Simulation summary

According to HSE06, L12 Pt3Ag [Pm-3m] (r2SCAN structure) has a mean Fermi velocity of 7.52 ×10⁵ m/s.